compound; symmetry; case; functional; remark; result
MnNiO6Sc2; P21/c; -; r2SCAN+rVV10; not the ground state; largest spin moment on one atom 2.662 μB
MoPd5 (10-10); P-62m; 8.3 Å thick layer; N12; -; work function 4.47 eV